Calculated properties

- fluorinated monoclinic HfO2(-111), with 18.3 F per nm², reaction Hf(acac)* + F* + Sn(acac)2(g) → Hf(acac)2* + SnF(acac)(g) at a top Hf atom (originally bonded to already come out onto the surface, 6.3 Å from its site, and has 6 F), in a rebuilt form of the surface, 1.31 nm² cell: RPBE//r2SCAN+rVV10 (remark: not checked against measurements; the surface has many rebuilt forms, and lower ones may exist; the surface is metastable, as it has a lower form) reaction energy of the ligand's uptake -0.30 eV
- ZnO(101̄0) (wurtzite, P6_3mc, bare surface), reaction Zn(hfac)* + Hhfac(g) → Zn(hfac)2* + H* (on O) at a top Zn atom (originally bonded to 3 O), 1.34 nm² cell: r2SCAN+rVV10 (remark: not checked against measurements; a state may be metastable; crowded by its periodic images) reaction energy of the ligand's uptake -1.81 eV
- amorphous-phase HfOF₂, reaction Hf* + F* + SiBr4(g) → HfBr* + SiFBr3(g) at a top Hf atom (originally bonded to 6 F), 1.39 nm² cell: ωB97M-V//r2SCAN+rVV10 (remark: not checked against measurements; one site of one small amorphous model) reaction energy of the ligand's uptake -0.27 eV
- GaF₃(011̄2) (6-fold coordinated site), reaction Ga* + F* + CH4(g) → Ga(CH3)* + HF(g) at a top Ga atom (originally bonded to 6 F), 2.01 nm² cell: rev-vdW-DF2//r2SCAN+rVV10 (remark: not checked against measurements; a state may be metastable) reaction energy of the ligand's uptake 0.67 eV
- amorphous Al2O3 with 7.2 F per nm², reaction AlI* + F* + HI(g) → AlI2* + HF(g) at a top Al atom (originally bonded to 2 O and 2 F), 1.11 nm² cell: r2SCAN+rVV10 (remark: not checked against measurements; a state may be metastable; one patch of a glass that a learned potential made; the surface is metastable, as it has a lower form) reaction energy of the ligand's uptake 0.54 eV
- bare monoclinic HfO2(-111), reaction Hf(SCH3)3* + CH3SH(g) → Hf(SCH3)4* + H* (on O) at a top Hf atom (originally bonded to 6 O), 1.31 nm² cell: HSE06-D3(BJ)//r2SCAN+rVV10 (remark: not checked against measurements; a state may be metastable; the last uptake includes an O atom's return to its site) reaction energy of the ligand's uptake -0.76 eV
- α-AlF₃(011̄2) at the pentacoordinated surface site, reaction Al* + F* + Hacnac(g) → Al(acnac)* + HF(g) (acnac = 4-iminopent-2-en-2-olate) at a top Al atom (originally bonded to 5 F), 1.92 nm² cell: RPBE//r2SCAN+rVV10 (remark: not checked against measurements) reaction energy of the ligand's uptake 0.18 eV
- InF₃(011̄2) facet, reaction InH* + F* + H2(g) → InH2* + HF(g) at a top In atom (originally bonded to 6 F), 1.17 nm² cell: rev-vdW-DF2//r2SCAN+rVV10 (remark: not checked against measurements; a state may be metastable) reaction energy of the ligand's uptake 0.70 eV
- bare β-Ga2O3(010), reaction Ga(Me2amd)* + H(Me2amd)(g) → Ga(Me2amd)2* + H* (on O) (Me2amd = N,N'-dimethylacetamidinate) at a top Ga atom (originally bonded to 3 O), 1.37 nm² cell: HSE06-D3(BJ)//r2SCAN+rVV10 (remark: not checked against measurements; a state may be metastable; the surface is metastable, as it has a lower form) reaction energy of the ligand's uptake -2.53 eV
- HfF₄(100) facet, reaction Hf(OCH3)* + F* + Si(CH3)3(OCH3)(g) → Hf(OCH3)2* + SiF(CH3)3(g) at a top Hf atom (originally bonded to 6 F), 1.52 nm² cell: r2SCAN+rVV10 (remark: not checked against measurements; a state may be metastable) reaction energy of the ligand's uptake -0.31 eV
- ScF₃(100) (6-fold coordinated site), reaction Sc(acac)2* + F* + Hacac(g) → Sc(acac)3* + HF(g) at a top Sc atom (originally bonded to 6 F), 1.62 nm² cell: RPBE//r2SCAN+rVV10 (remark: not checked against measurements; a state may be metastable; crowded by its periodic images) reaction energy of the ligand's uptake 2.60 eV
- fluorinated bixbyite In₂O₃(111) with 3.4 F/nm², reaction In* + F* + Ga(NMe2)3(g) → In(NMe2)* + GaF(NMe2)2(g) at a top In atom (originally bonded to 3 O and 3 F), 1.78 nm² cell: RPBE//r2SCAN+rVV10 (remark: not checked against measurements) reaction energy of the ligand's uptake 0.41 eV
- fluorinated rutile SnO₂(110) surface with F coverage of 9.3 nm⁻², reaction SnH2* + F* + H2(g) → SnH3* + HF(g) at a top Sn atom (originally bonded to 5 O and 1 F), 1.29 nm² cell: r2SCAN+rVV10 (remark: not checked against measurements; a state may be metastable; sensitive to the slab's thickness) reaction energy of the ligand's uptake 2.26 eV
- bare monoclinic ZrO2(-111), reaction Zr* + HCOOH(g) → Zr(HCOO)* + H* (on O) at a top Zr atom (originally bonded to 6 O), 1.33 nm² cell: rev-vdW-DF2//r2SCAN+rVV10 (remark: not checked against measurements) reaction energy of the ligand's uptake -2.41 eV
- NiCl₂(101̄4) facet, reaction Ni(NMe2)* + Cl* + HNMe2(g) → Ni(NMe2)2* + HCl(g) at a top Ni atom (originally bonded to 5 Cl), 1.44 nm² cell: HSE06-D3(BJ)//r2SCAN+rVV10 (remark: not checked against measurements) reaction energy of the ligand's uptake 0.99 eV
- amorphous-phase ZrF₄, reaction Zr* + F* + Al(CH3)3(g) → Zr(CH3)* + AlF(CH3)2(g) at a top Zr atom (originally bonded to 6 F), 1.39 nm² cell: ωB97M-V//r2SCAN+rVV10 (remark: not checked against measurements; one site of one small amorphous model) reaction energy of the ligand's uptake 0.43 eV
- fluorinated anatase TiO₂(101) at an F density of 10.3 per nm², reaction TiCl3* + F* + HCl(g) → TiCl4* + HF(g) at a top Ti atom (originally bonded to 4 O and 2 F), 1.16 nm² cell: rev-vdW-DF2//r2SCAN+rVV10 (remark: not checked against measurements; a state may be metastable) reaction energy of the ligand's uptake 0.28 eV
- amorphous-phase AlOF, reaction Al(HCOO)* + F* + HCOOH(g) → Al(HCOO)2* + HF(g) at a top Al atom (originally bonded to 4 F and 2 O), in a rebuilt form of the surface, 1.39 nm² cell: RPBE//r2SCAN+rVV10 (remark: not checked against measurements; a state may be metastable; one site of one small amorphous model) reaction energy of the ligand's uptake 0.69 eV
- LaF₃(0001) facet, reaction La* + TMEDA(g) → La(TMEDA)* (TMEDA = tetramethylethylenediamine) at a top La atom (originally bonded to 9 F), 1.33 nm² cell: r2SCAN+rVV10 (remark: not checked against measurements) reaction energy of the ligand's uptake -1.36 eV
- ZnF2(110), reaction ZnCl* + F* + SiCl4(g) → ZnCl2* + SiFCl3(g) at a top Zn atom (originally bonded to 5 F), 1.65 nm² cell: ωB97M-V//r2SCAN+rVV10 (remark: not checked against measurements; a state may be metastable) reaction energy of the ligand's uptake -0.79 eV
- amorphous SiO₂ with 4.1 F/nm², reaction Si* + F* + Si(CH3)3(OCH3)(g) → Si(OCH3)* + SiF(CH3)3(g) at a top Si atom (originally bonded to 3 O and 1 F), 1.45 nm² cell: rev-vdW-DF2//r2SCAN+rVV10 (remark: not checked against measurements; one patch of a glass that a learned potential made) reaction energy of the ligand's uptake -0.23 eV
- amorphous-phase HfF₄, reaction Hf(HCOO)2* + F* + HCOOH(g) → Hf(HCOO)3* + HF(g) at a top Hf atom (originally bonded to 6 F), 1.39 nm² cell: RPBE//r2SCAN+rVV10 (remark: not checked against measurements; one site of one small amorphous model) reaction energy of the ligand's uptake 0.45 eV